Computed values

[DFT-PBEsol] Ba2FeTaO6 (P4/mmm), -0.8% biaxial strain in the (001) plane (remark: not the ground state): density of states within about 0.2 eV of the Fermi level = 0.232 states/eV per atom, spin polarisation near the Fermi level = -50.80 %, largest spin moment on one atom = 3.276 μB, energy relative to the unstrained cell = 1.964 meV/atom, mean in-plane stress, positive in tension = -2.766 GPa